Computed values

NaO4I (No. 15), (001) face, thickness t = 11.7 Å by MACE-MPA-0 (machine-learned potential) -> surface energy per unit area 0.14 J m-2
β′-Mg9Si5, cadmium dopant on a magnesium site (4-fold site), 1 out of 18 by r2SCAN meta-GGA -> electronic density of states near the Fermi level (within about 0.4 eV) 0.068 states/eV per atom
Ca2Ni (No. 63), (001) face, thickness t = 6.0 Å by DFT (PBEsol) -> ⟨d_NN⟩ 2.574 Å, z_max − z_min of the slab's atomic positions 5.729 Å, separation of the closest pair of atoms 2.306 Å
ordered Rb0.5K0.5N2 (No. 12) by r2SCAN meta-GGA -> electronic density of states near the Fermi level (within about 0.2 eV) 0.579 states/eV per atom
Ir2Rh2Zn2AlIn (No. 111) by r2SCAN meta-GGA -> density 12.61 g cm⁻³, ⟨d_NN⟩ 2.610 Å, lattice constant a 6.104 Å, c 6.100 Å, average distance between Al and its 8 nearest neighbours 2.618 Å, average distance between In and its 8 nearest neighbours 2.679 Å
W3ReSSe7 (No. 1) by GFN1-xTB (tight binding) (remark: doubtful: it relaxed to a cell whose proportions differ from the given one's by over 8%) -> electronic density of states near the Fermi level (within about 0.4 eV) 0.230 states/eV per atom
CsKNa2Te2 (No. 99), neutral vacancy on the sodium sublattice, simulation box of 24 atoms by DFT-LDA (remark: doubtful: the moment doesn't fit the electron count, so bands are partly filled on this k-mesh) -> total magnetic moment per cell 0.849 μ_B, highest spin magnetic moment among all atomic sites 0.100 μ_B
Sc3ZrSn2 (No. 115), niobium dopant on a zirconium site, 1 out of 4 by r2SCAN meta-GGA -> electronic density of states near the Fermi level (within about 0.4 eV) 0.722 states/eV per atom
Mg3In2Ge3N8 (No. 81), sodium dopant on a magnesium site (site 1 of 2), 1 out of 6 by r²SCAN+D3(BJ)-ATM -> substitution energy 3.11 eV
Rb2CdZn2S4 (C2/m), (010) surface, 3.9 Å film by DFT (PBEsol) -> electron affinity 1.89 eV
Sc4PdNi2Ag (No. 166), neutral antisite scandium on the palladium sublattice, 32 atoms per supercell, pure elements as reference by r2SCAN meta-GGA -> formation enthalpy 2.89 eV
VS2 (No. 64), 2D slab, 3 ML by mBEEF -> net magnetization 0.33 μB/atom
Cu3AgO4 (Pmmm) by OFR2 -> electronic density of states near the Fermi level (within about 0.4 eV) 0.528 states/eV per atom
PdTeSe (No. 11), (010) face, thickness t = 7.8 Å by HSE06 hybrid DFT -> WF 4.76 eV
BaAuSbTe3 (No. 11), (010) face, thickness t = 11.1 Å by DFT (PBEsol) -> surface energy per unit area 0.41 J m-2
TiNiGe half-Heusler, (110) face, thickness t = 7.9 Å by HSE06 hybrid DFT -> ionisation energy 4.28 eV